1. gas-phase reaction FeCpH(CO)2 → FeCp(CO)2 + H: a collision-limit estimate on ωB97M-V//PBE0-D3(BJ) (remark: not checked against measurements; unsure, as CCSD(T) disagrees) log10 of an upper bound on the high-pressure rate constant in s⁻¹ (200 °C) -11.4, log10 of an upper bound on the high-pressure rate constant in s⁻¹ (300 °C) -6.4, log10 of an upper bound on the high-pressure rate constant in s⁻¹ (400 °C) -2.9